{"compound": "C1 Hf2 N2 Nb1", "space_group": "I4mm, #107", "system": "(110) surface plane, 4.5 Å film", "method": "r2SCAN", "density of states within about 0.2 eV of the Fermi energy [states/eV per atom]": 0.488}
{"compound": "Au1 C1 Mn2", "space_group": "R-3m, #166", "system": "(11-20) surface plane, 8.6 Å film", "method": "BEEF-vdW", "magnetization M [μ_B/atom]": 1.26}
{"compound": "At1 Br3", "space_group": "Cmc2_1, #36", "method": "rVV10", "theoretical bandgap energy [eV]": 0.59}
{"compound": "Cd2 Hg1 Mg2 S5", "space_group": "Cm, #8", "system": "(010) surface plane, 6.1 Å film", "method": "r2SCAN", "ionization potential (IP) [eV]": 6.17}